First-principles data

At the r²SCAN+U+rVV10 level, nickel molybdenum oxide (NiMo₂O₇) [P1̄] shows a formation energy of -1.75 eV per atom. According to DFT-r2SCAN, LaBe12Si [C2/m] has a formation energy of -0.12 eV per atom. At the DFT-r2SCAN level, Heusler HoPd₂Sn shows a formation energy of -0.92 eV per atom. At the DFT-r2SCAN level, Zr3AuGa [Pmn21] shows a formation energy of -0.52 eV per atom. According to DFT-r2SCAN, nickel zinc boride (Ni₄ZnB₄) [Immm] has a formation energy of -0.20 eV per atom. According to DFT-HSE06, CaGaTaO5 [C2/c] has a formation energy of -2.78 eV per atom. According to r²SCAN+rVV10, tungsten molybdenum selenide (WMoSe₄) [P6̄m2] has a formation energy of -0.68 eV per atom. According to DFT-r2SCAN, sodium hafnium nitride (NaHf₄N₅) [R3̄m] has a formation energy of -1.74 eV per atom.